- Ta2O5(0 1 0) slab [Pmmn], 6.6 Å film: optB86b-vdW conduction band minimum below the vacuum level 3.87 eV [measured: Ta2O5 (phase not stated): electron affinity = 3.3 eV]
- HCdOCl [P63mc], O-site F (F(O)), 1 in 8: r2SCAN a-axis length 3.733 angstrom, c-axis length 10.32 angstrom, average distance from the dopant site to its nearest neighbor 0.998 angstrom, per-atom volume change ΔV/V0 3.192 %
- TiMoAl4 [C2/m], (001) surface, 12.1 Å film: PBEsol DOS within ~0.2 eV of EF 0.466 states/eV per atom
- TlCu2Te2 [I4/mmm], neutral Tl-on-Te antisite (Tl(Te)), 25-atom cell: PBEsol avg. 1NN radial relaxation around the defect (+ outward, − inward) 0.029 angstrom, largest displacement magnitude among host-lattice atoms 0.192 angstrom